HgScF4 (R-3m) by PBEsol → N(E) within ~0.2 eV of EF 0.157 states/eV per atom
orthorhombic ScB3N4 (Pmm2), in the AlB3N4 lattice by LDA → N(E) within ~0.2 eV of EF 0.170 states/eV per atom